Calculations on the Hf–H complex (Hf_Al–Hᵢ) in theta-Al₂O₃ (charge +1, spin 1/2, on the Al site with 6 O at a mean 1.93 Å, about Cs symmetry, nucleus: O with 3 Al at 1.77 to 1.88 Å, 2.88 Å from the atom with the most spin) with HSE (remark: this charge is never the stable one) yield a principal component of A(¹⁷O) with the smallest absolute value of -47.4 MHz, an intermediate-magnitude principal value of the ¹⁷O hyperfine tensor of -47.9 MHz, a ¹⁷O principal hyperfine coupling constant (largest in magnitude) of -65.7 MHz and a core contribution to the ¹⁷O Fermi contact term of 3.75 MHz. With HSE, we obtain for Si on Hf's site next to interstitial O in HfZrO4 (Pc) (polar orthorhombic phase, Hf and Zr in alternate (001) planes, charge -1, spin 1/2, about C1 symmetry, nucleus: O with 1 O at 1.98 Å, 1 Hf at 2.04 Å and 2 Zr at 2.16 to 2.20 Å, 1.98 Å from the atom with the most spin) (remark: this charge is never the stable one) a principal component of A(¹⁷O) with the smallest absolute value of 12.5 MHz, an intermediate-magnitude principal value of the ¹⁷O hyperfine tensor of 13.3 MHz, a ¹⁷O principal hyperfine coupling constant (largest in magnitude) of -218 MHz and a core contribution to the ¹⁷O Fermi contact term of 66.4 MHz. With HSE, we obtain for the Al–Ga complex (Al_Ge–Ga_Ge) in rutile GeO₂ (P4₂/mnm, No. 136) (charge 0, spin 1, about Cs symmetry, nucleus: O with 2 Ge at 1.97 to 2.01 Å and 1 Ga at 2.06 Å, 3.0 Å from the atom with the most spin) a principal component of A(¹⁷O) with the smallest absolute value of 35.1 MHz, an intermediate-magnitude principal value of the ¹⁷O hyperfine tensor of 36.0 MHz, a ¹⁷O principal hyperfine coupling constant (largest in magnitude) of -153 MHz and a core contribution to the ¹⁷O Fermi contact term of 53.9 MHz. Calculations on the Ge–N complex (Ge_Y–N_O) in cubic Y₂O₃ (charge -1, spin 1/2, on the Y site with 6 O at a mean 2.28 Å, about C1 symmetry, nucleus: O with 1 Ge at 1.95 Å and 3 Y at 2.31 to 2.48 Å, 1.95 Å from the atom with the most spin) with HSE (remark: this charge is never the stable one) yield a principal component of A(¹⁷O) with the smallest absolute value of -64.1 MHz, an intermediate-magnitude principal value of the ¹⁷O hyperfine tensor of -64.1 MHz, a ¹⁷O principal hyperfine coupling constant (largest in magnitude) of -109 MHz and a core contribution to the ¹⁷O Fermi contact term of 11.4 MHz. With HSE, we obtain for substitutional Tc on the Mg site in MgO (Fm3̄m, No. 225) (charge 0, spin 1/2, about D4h symmetry, nucleus: O with 5 Mg at 2.03 to 2.09 Å and 1 Tc at 2.21 Å, 2.21 Å from the atom with the most spin, mean of 2 alike) a principal component of A(¹⁷O) with the smallest absolute value of 0.71 MHz, an intermediate-magnitude principal value of the ¹⁷O hyperfine tensor of 0.76 MHz, a ¹⁷O principal hyperfine coupling constant (largest in magnitude) of 0.76 MHz and a core contribution to the ¹⁷O Fermi contact term of -0.79 MHz. Calculations on Ag at an interstitial site in baddeleyite-type HfO₂ (charge +2, spin 1/2, about Ci symmetry, nucleus: O with 3 Hf at 2.03 to 2.14 Å, 4.74 Å from the atom with the most spin, mean of 2 alike) with HSE yield a principal component of A(¹⁷O) with the smallest absolute value of -0.76 MHz, an intermediate-magnitude principal value of the ¹⁷O hyperfine tensor of -0.87 MHz, a ¹⁷O principal hyperfine coupling constant (largest in magnitude) of -4.81 MHz and a core contribution to the ¹⁷O Fermi contact term of 1.05 MHz. Calculations on the La–vacancy complex (La_Hf–V_O) in HfSiO₄ (I4₁/amd, No. 141) (charge -2, spin 1/2, about Cs symmetry, nucleus: O with 1 Si at 1.60 Å, 1 Hf at 2.06 Å and 1 La at 2.62 Å, 4.63 Å from the atom with the most spin) with HSE yield a principal component of A(¹⁷O) with the smallest absolute value of -6.60 MHz, an intermediate-magnitude principal value of the ¹⁷O hyperfine tensor of -6.66 MHz, a ¹⁷O principal hyperfine coupling constant (largest in magnitude) of -9.00 MHz and a core contribution to the ¹⁷O Fermi contact term of 0.40 MHz. With HSE, we obtain for the Cl–N complex (Cl_O–N_O) in m-ZrO₂ (charge +3, spin 1/2, on the O site with 3 Zr at a mean 2.09 Å and the O site with 3 Zr at a mean 2.09 Å, about C1 symmetry, nucleus: O with 3 Zr at 2.07 to 2.14 Å, 2.7 Å from the atom with the most spin) a principal component of A(¹⁷O) with the smallest absolute value of -4.28 MHz, an intermediate-magnitude principal value of the ¹⁷O hyperfine tensor of -4.35 MHz, a ¹⁷O principal hyperfine coupling constant (largest in magnitude) of -19.0 MHz and a core contribution to the ¹⁷O Fermi contact term of 3.89 MHz.